First-principles data

PW91 run on SnGeBi4Te8, two-dimensional structure finished: hole mass (harmonic mean over directions) = 0.548 m_e
rev-vdW-DF2 run on PtP2SnSe6 (space group C2), +1% uniaxial strain along [001], other dimensions held finished: calculated band gap = 0.6 eV